Simulation summary

Formula & Symmetry & Case & Functional & Work function [eV] \\
\hline
Au$_2$Ba$_2$Ge & Cmcm, #63 & (010) facet & DFT (r2SCAN) & 1.81 \\
Hf2TaW3 & R-3m & (11-23) surface & DFT (r2SCAN) & 3.93 \\
GeTe$_4$Zn$_2$ & P$\bar{3}$m1, #164 & (11$\bar{2}$0) facet & r²SCAN+rVV10 & 4.95 \\
Be$_2$CuPt$_4$ & I4/mmm, #139 & (103) facet & DFT (r2SCAN) & 4.88 \\
As$_3$La$_2$Sr$_2$ & R$\bar{3}$m, #166 & (0001) facet & r²SCAN+rVV10 & 2.98 \\
As$_2$CsIrRu & I$\bar{4}$m2, #119 & (001) facet & DFT (r2SCAN) & 0.81 \\
In$_9$Nd$_{11}$Ni$_4$ & Cmmm, #65 & (100) facet, non-spin-polarized & DFT (r2SCAN) & 3.59 \\
PaPtAl & F-43m & (210) surface & DFT (r2SCAN) & 3.91 \\
GeSn$_2$Y & Cmcm, #63 & (131) facet & DFT (r2SCAN) & 3.90 \\
ScZr2N3 & Pnma & (101) surface & DFT (r2SCAN) & 1.96 \\
GaLaN & Cmcm, #63 & (111) facet & r²SCAN+rVV10 & 2.90 \\
Y3Ni2 & C2/m & (001) surface & DFT (r2SCAN) & 3.37 \\
Be$_2$Ni$_5$Ta & P4/mmm, #123 & (112) facet, non-spin-polarized & DFT (r2SCAN) & 5.01 \\
B20 AlPt & - & (201) facet & DFT (r2SCAN) & 4.93 \\
YSc2O4 & Cmcm & (023) surface & DFT (r2SCAN) & 3.53 \\
CrGe$_3$Mo$_4$ & I4/mcm, #140 & (112) facet & DFT (r2SCAN) & 4.25 \\